Calculated properties

When Ti2CN [P4/mmm] (on the lattice of Zr2CN) is calculated with DFT-PBEsol, the elastic Debye temperature is 657.4 K. We ran DFT-PBEsol on InBN₂ [P4̄m2] and found that its elastic Debye temperature is 648.9 K.